Simulation summary

AlEuSr2 (P4mm)
functional: hybrid DFT (HSE06)
bulk elastic modulus: 18 GPa

Pb3STe3Zn (Amm2)
functional: PET-OMAD-S (machine-learned potential)
bulk elastic modulus: 34 GPa

BaI6Rb2Sn (R3)
functional: DFT (PBEsol)
bulk elastic modulus: 14 GPa

Cu3In2Ni (P-3m1)
functional: DFT (PBEsol)
bulk elastic modulus: 133 GPa

In3Ir2Mg3Pt (P-62m)
functional: DFT (PBEsol)
bulk elastic modulus: 118 GPa

MnAlSi (Pnma)
functional: DFT (PBEsol)
bulk elastic modulus: 186 GPa

PtRh3Sr2 (R-3m)
functional: MACE-MPA-0 (machine-learned potential)
bulk elastic modulus: 107 GPa

Ag2Ni3As (R-3m)
functional: MACE-MPA-0 (machine-learned potential)
bulk elastic modulus: 120 GPa

Y2Fe4SnSi3 (Amm2)
functional: PET-OMat-S (machine-learned potential)
bulk elastic modulus: 112 GPa

Cd2N4SiSn (I-4)
functional: DFT (r2SCAN)
bulk elastic modulus: 159 GPa

N6TiZr5 (P-3m1)
functional: DFT (PBEsol)
bulk elastic modulus: 271 GPa

CuGaHg2Se4 (I-4)
functional: AM05
bulk elastic modulus: 57 GPa